Zr$_3$N$_4$ [Fd$\bar{3}$m, #227]
functional: DFT-PBEsol
formation energy: -1.6 eV atom⁻¹